Compound  Symmetry  Functional  Mean distance from the Pt site to its 10 nearest neighbours [Å]
Ni3PtSi4  Pm  DFT (PBE)  2.593